Q: What does PET-OMat-S+D3(BJ) (machine-learned potential) give for ScSb3Se4Te2 in Cm?
A: The shear modulus (VRH average) is 20.55 GPa, the Young's modulus E in the Hill approximation is 51.91 GPa and the ν_VRH is 0.263.

Q: What does MACE-MPA-0 (machine-learned potential) give for V3Se3S in Cm (remark: doubtful: it relaxed to a cell whose proportions differ from the given one's by over 8%)?
A: The shear modulus (VRH average) is 49.21 GPa, the Young's modulus E in the Hill approximation is 117.7 GPa, the Γ-point frequency of the computational cell's topmost phonon branch is 334.2 cm-1, the mixing enthalpy with respect to C2/m V3Se4 and C2/m V3S4 is -2.147 meV per atom, the ν_VRH is 0.195 and the speed of sound (longitudinal, polycrystalline) is 4.787 km/s.

Task: estimate the MACE-MPA-0 (machine-learned potential) result for Ni4Cu2Ag in Amm2.
Answer: shear modulus (VRH average) 65.57 GPa, Young's modulus E in the Hill approximation 172.3 GPa, Γ-point frequency of the computational cell's topmost phonon branch 252.6 cm-1, mixing enthalpy with respect to I4/mmm Ni4Cu3 and I4/mmm Ni4Ag3 30.59 meV per atom, ν_VRH 0.314 and speed of sound (longitudinal, polycrystalline) 5.150 km/s

Task: estimate the DFT-LDA result for tetragonal germanium disulfide in I-42d (remark: doubtful: it relaxed to a cell whose proportions differ from the given one's by over 8%).
Answer: shear modulus (VRH average) 20.18 GPa, Young's modulus E in the Hill approximation 49.51 GPa, elastic stiffness constant C11 50.97 GPa, elastic stiffness constant C12 4.50 GPa, elastic stiffness constant C13 33.44 GPa and elastic stiffness constant C33 62.09 GPa
As measured, GeS2 (amorphous) has a shear modulus of 6.06 GPa (glass, listed for glass transition range) and a Young's modulus of 20 GPa.

Q: What does MACE-MPA-0 (machine-learned potential) give for Mn4GaAl5 in C2/m?
A: The shear modulus (VRH average) is 62.94 GPa, the Young's modulus E in the Hill approximation is 154.3 GPa, the ν_VRH is 0.226, the speed of sound (longitudinal, polycrystalline) is 6.107 km/s, the aggregate shear-wave velocity VS is 3.635 km/s and the Debye temperature from elastic wave velocities is 488.1 K.

Task: estimate the PET-OMat-S (machine-learned potential) result for Ta3NbMo4 in Im-3m.
Answer: shear modulus (VRH average) 58.23 GPa, Young's modulus E in the Hill approximation 160.5 GPa, elastic stiffness constant C11 344.6 GPa, elastic stiffness constant C12 156.8 GPa, elastic stiffness constant C44 41.86 GPa and Γ-point frequency of the computational cell's topmost phonon branch 241.2 cm-1

Task: estimate the PET-OMAD-S (machine-learned potential) result for K4InBr5 in I4/m.
Answer: shear modulus (VRH average) 7.40 GPa, Young's modulus E in the Hill approximation 19.20 GPa, elastic stiffness constant C11 32.68 GPa, elastic stiffness constant C12 9.36 GPa, elastic stiffness constant C13 5.19 GPa and elastic stiffness constant C33 37.65 GPa

Task: estimate the PET-OMat-S+D3(BJ) (machine-learned potential) result for silver thioarsenate in I-42m.
Answer: shear modulus (VRH average) 11.34 GPa, Young's modulus E in the Hill approximation 32.01 GPa, elastic stiffness constant C11 69.25 GPa, elastic stiffness constant C12 57.25 GPa, elastic stiffness constant C13 54.82 GPa and elastic stiffness constant C33 67.37 GPa